First-principles data

Within PBE, Ag3Cu3Sn2 in Pmm2 is found to have a volume of 17.2 Å³ per atom.
Cd2Hg6SeSTe6 in R3m was studied in PET-OMat-S (machine-learned potential), where its volume equals 34.7 Å³ per atom.